Computed values

Crystal  Symmetry  Case  Theory  Remark  Formation energy [eV atom⁻¹]
manganese cobalt germanide (Mn3Co3Ge2)  Amm2, no. 38  -  PBE  -  -0.1
VW2CN2  Amm2, no. 38  -  PET-OMat-S (machine-learned potential)  -  -0.4
vanadium niobium sulfide (VNbS4)  -  two-dimensional crystal  PBE  -  -1.0
ordered PbZr0.5Ti0.5O3  P4mm, no. 99  -  PBE  -  -2.4
NiCuAl3  P3m1  -  PBEsol  doubtful: it includes the strain energy of another functional's geometry  -0.4
indium yttrium aluminum nitride (InYAlN3)  Cm, no. 8  -  PET-OMAD-S (machine-learned potential)  -  -0.9
ordered KTa0.5Nb0.5O3  P4/mmm, no. 123  -  MACE-MPA-0 (machine-learned potential)  -  -2.7
intermetallic Ag2CuIn  P3m1, no. 156  -  BLYP  doubtful: it includes the strain energy of another functional's geometry  0.3